Formula  Symmetry  System  Functional  Remark  Result
Nb$_3$HfN$_2$  #99  -  r2SCAN  -  theoretical density 9.829 g/cm³; mean nearest-neighbour distance 2.180 Å; unit cell dimension a 3.226 Å; c-axis length 7.875 Å; mean radius of the first coordination shell around the niobium site 2.247 Å
Cd$_2$Cu$_2$Ba$_2$Te$_5$  #12  -  r2SCAN  -  E$_f$ -0.94 eV/atom
Ga5P3As2  C2  -  LDA  -  electron effective mass 0.07 m0
Mo$_3$V$_3$Si$_2$  #155  +1.8% shear deformation between [1-100] and [0001]  r2SCAN  -  calculated band gap E$_g$ 0.00 eV
NiCu$_3$Te$_4$  #215  -  SevenNet-l3i5 (machine-learned potential)  -  lowest ω$_{opt}$(Γ) (< 0 if imaginary) 20.18 cm⁻¹
C$_{42}$H$_{24}$N$_{16}$O$_2$  #2  -  rVV10  -  E$_f$ 0.01 eV/atom
ordered GaAs$_{0.4}$Sb$_{0.6}$  #119  +0.8% strain applied along the [110] axis  HSE06  -  unit cell dimension a 4.228 Å; c-axis length 29.63 Å; theoretical density 5.415 g/cm³; mean nearest-neighbour distance 2.571 Å; distance from gallium to the closest atom in its first coordination shell 2.511 Å; maximum first-shell Ga–neighbour separation r$_{max}$ 2.631 Å
carbon disulfide  #64  -  rVV10  doubtful  directional harmonic mean hole mass ⟨1/m$_h$*⟩⁻¹ 1.047 m0
Lu2ScO2  I4/mmm  on the lattice of Lu2BiO2  PBEsol  -  Voigt-Reuss-Hill Poisson ratio ν$_{VRH}$ 0.267; v$_L$ (polycrystal) 3.446 km/s; transverse acoustic velocity v$_T$ in polycrystalline form 1.944 km/s; Debye temperature from elastic wave velocities 243.1 K
Ba5Al6  P-6m2  -  PET-OMat-S (machine-learned potential)  -  average volume per atom 32.7 A^3/atom
Nb2MoNi  Fm-3m  -  PBEsol  -  average volume per atom 15.3 A^3/atom
WHf$_2$S$_2$Se$_4$  #156  -1.2% strain applied along the [1-100] axis  rev-vdW-DF2  -  average transverse strain 0.315 %